DFT results

According to r²SCAN+rVV10, Ce5CmP6 (space group C2/m) has a V/N of 25.3 Å^3/atom.